Computed values

| Compound | Symmetry | System | Theory | Remark | Result | experiment |
|---|---|---|---|---|---|---|
| CuAuSe | Cmcm | on the lattice of AuCuS | r2SCAN meta-GGA | - | near-Fermi-level density of states (DOS, window half-width ≈ 0.2 eV) 0.071 states/eV per atom | - |
| GaAuSc | P-6m2 | - | r2SCAN meta-GGA | - | V/N 18.3 A^3/atom | - |
| Cd8S3Se4Te | P4/mmm | - | DFT (PBEsol) | - | near-Fermi-level density of states (DOS, window half-width ≈ 0.4 eV) 0.237 states/eV per atom | - |
| Pb2CdSnS4 | I4/mmm | - | EV93 | - | near-Fermi-level density of states (DOS, window half-width ≈ 0.4 eV) 0.047 states/eV per atom | - |
| La3Sb2Te | P6_3/mmc | - | r2SCAN meta-GGA | - | crystal density 6.173 g cm⁻³; nearest-neighbor distance averaged over all atoms 3.237 angstrom; a-axis length 4.607 angstrom; c 23.05 angstrom; average distance from the La site to its 6 nearest neighbors 3.283 angstrom | - |
| CsNbCl6 | F-43m | - | MS-B86bl | doubtful | conduction-band effective mass 4.16 m0 | - |
| Ti2AlAuO6 | P4/mmm | at 6 GPa | r2SCAN meta-GGA | - | a-axis length 3.770 angstrom; c 7.507 angstrom; crystal density 6.468 g cm⁻³; nearest-neighbor distance averaged over all atoms 2.007 angstrom; shortest Al–neighbor distance in the first coordination shell 2.370 angstrom; first-shell Al bond distance (max.) 2.666 angstrom | - |
| WO2 | Fm-3m | - | RPA@r²SCAN | - | formation energy -1.55 eV atom⁻¹ | WO2 (P21/c): formation enthalpy = -563 kJ/mol (298 K) |